Q: What does HSE06+D3 give for YFI2 [P63/mmc] (+1.5% biaxial strain in the (11-20) plane)?
A: The strain perpendicular to the (112̄0) plane is -0.698 %.